ZrPd2Cu in Pmmn, (100) surface, 6.8 Å film
functional: HSE06
density of states N(E) averaged over approximately EF ± 0.2 eV: 0.242 states/eV per atom

MoPt2Si3 in Pmc21, #26, Ag_{Pt} (10-fold site), 1 of 8 replaced
functional: r²SCAN
a-axis length: 3.475 angstrom
lattice constant b: 9.256 angstrom
unit-cell edge length c: 5.530 angstrom
⟨d⟩ from the doped site to its 10 NNs: 2.707 angstrom
change in cell volume per atom: 0.739 %

(100) Ti2Co2In surface in P4/mbm, #127, t_film = 10.5 Å
functional: HSE06
density of states N(E) averaged over approximately EF ± 0.2 eV: 0.417 states/eV per atom

(11-20) ordered V2In0.5Al0.5C surface in P-6m2, #187, t_film = 4.4 Å
functional: HSEsol
remark: doubtful: it includes the strain energy of another functional's geometry
surface energy σ: 2.51 J/m²

stibnite antimony sulfide in Pnma, #62, Ir_{Sb} (3-fold site), 1 of 24 replaced
functional: rev-vdW-DF2
remark: doubtful: it includes the strain energy of another functional's geometry
energy of substitution: 0.59 eV

Hf4IrAuSi4 in P4/m, #83
functional: PBEsol
volume per atom: 16.2 A^3/atom

ZrMoO4 in Cmmm, (100) surface, 13.4 Å film
functional: HSE06
magnetization M: 0.33 μB per atom

Hf5Zr2C3N4 in Cm, #8
functional: r²SCAN
density of states N(E) averaged over approximately EF ± 0.4 eV: 0.231 states/eV per atom

Sr8RhAu2 in C2/m, (110) surface, 7.6 Å film
functional: r²SCAN+SOC
workfunction: 2.59 eV

BaPd3Ge in Imma, #74, As_{Ge}, 1 of 6 replaced
functional: rev-vdW-DF2
density of states N(E) averaged over approximately EF ± 0.4 eV: 0.413 states/eV per atom

BaSr2In3 in P4/mmm, #123
functional: r²SCAN+SOC
calculated E_gap: 0.00 eV

Pt5PdAg2 in C2/m, #12
functional: MS-PBEl
density of states N(E) averaged over approximately EF ± 0.4 eV: 1.193 states/eV per atom

Y6RuIn2 in P31m, #157, Ge_{In}, 1 of 6 replaced
functional: r²SCAN
a-axis length: 8.460 angstrom
unit-cell edge length c: 3.978 angstrom
⟨d⟩ from the doped site to its 9 NNs: 3.142 angstrom
change in cell volume per atom: -1.634 %

Mn2FeRuNi2Ga2 in P-4m2, #115
functional: PBEsol
MnRuNiGa–MnFeNiGa mixing energy (F-43m endmembers as reference): -1.673 meV/atom

CoNi2 in Immm, #71
functional: r²SCAN
remark: doubtful: it includes the strain energy of another functional's geometry
ΔEf: -0.02 eV/atom

Y2FePt3Si4 in C222, #21, La_{Y}, 1 of 6 replaced
functional: optB88-vdW
density of states N(E) averaged over approximately EF ± 0.4 eV: 0.450 states/eV per atom

Sr2Pt3Sn in R-3m, #166, neutral Pt_{i}, vs. pure elements, 24 atoms/cell
functional: MS0
remark: doubtful: it includes the strain energy of another functional's geometry
E_f: 3.28 eV

cinnabar-type mercury(II) oxide, P_{O}, 1 of 12 replaced
functional: rVV10
M_tot per cell: 1 μB
largest local spin magnetic moment μ_spin: 0.337 μB

RbAgHgTe2 in C2/m
functional: r²SCAN
a-axis length: 14.48 angstrom
lattice constant b: 4.678 angstrom
unit-cell edge length c: 10.77 angstrom
mass per unit volume: 6.021 g cm⁻³
mean nearest-neighbour distance: 2.954 angstrom
cell angle beta (conventional cell): 101.0 deg

HfSbSe4 in C2/m, #12, two-dimensional structure, 4-layer slab
functional: rVV10
workfunction: 5.89 eV

RuInSn in P4/mbm, #127
functional: r²SCAN-L
density of states N(E) averaged over approximately EF ± 0.4 eV: 0.566 states/eV per atom

(100) ordered TiTa0.5Nb0.5N2 surface in I4/mmm, #139, t_film = 10.8 Å
functional: rev-vdW-DF2
workfunction: 3.38 eV

(010) ordered CaS0.8Se0.2 surface in C2/m, #12, t_film = 8.0 Å
functional: HSE06
electron affinity: 1.87 eV

LaRhAl2 in Cmcm, (001) surface, 10.9 Å film
functional: HSE06
workfunction: 3.86 eV